Computed values

Ga3TeSeS, sheet
functional: HSE06 hybrid DFT
remark: doubtful: the run may have ended in a false, metastable or unconverged electronic or spin state
electron affinity: 3.65 eV

ordered Mg0.7Cd0.1Zn0.2S0.6Se0.4 [#1]
functional: PET-OMat-S (machine-learned potential)
bulk modulus: 52 GPa

ordered Ga0.6Al0.4Sb [#160], (11-20) surface, 6.6 Å thick film
functional: GGA-PBE
surface energy: 0.50 J/m2

ZrBr [R-3m], sheet, 1 layer
functional: GGA-PBEsol
remark: doubtful: it includes the strain energy of another functional's geometry
formation energy: -1.16 eV/atom

ordered GaP0.5As0.5 [#31], (100) surface, 3.9 Å thick film
functional: GGA-PBEsol
surface energy: 0.62 J/m2

NiAs2 [Fm-3m], (311) surface, 8.8 Å film
functional: RPBE
work function: 4.42 eV

Ni2Pd3PtSi3 [#38], neutral nickel monovacancy (VNi), 36-atom host supercell
functional: GGA-PBEsol
mean outward shift of the defect site's first shell of neighbours: -0.020 Å
largest shift of a host atom: 0.093 Å

ClCs [#221], (110) surface, 14.0 Å thick film
functional: PBE+D4
ionization potential: 5.17 eV
observed: ClCs (Pm-3m): ionisation energy 7.71 eV (photoelectric threshold)

hexagonal SZn, (11-20) surface, 3.8 Å thick film
functional: GGA-PBEsol
electron affinity: 3.17 eV
observed: SZn (zincblende, F-43m): electron affinity 3.9 eV

Li9N2P [#166]
functional: optB88-vdW
hole mass (harmonic mean over directions): 1.119 m_e

Y2Se2HI [Pmm2], As substituting for Se (10-fold site), 1 in 8
functional: GGA-PBEsol
remark: doubtful
substitution energy: 2.05 eV

ordered AlP0.25As0.5Sb0.25 [#160], (11-20) surface, 4.1 Å thick film
functional: GGA-PBE
electron affinity: 3.69 eV